Compound & Symmetry & Case & Method & Remark & VBM depth below vacuum [eV] \\
\hline
Mn2GeSe4 & I-42m & (101) surface, 5.1 Å film & r2SCAN & not the ground state & 5.67 \\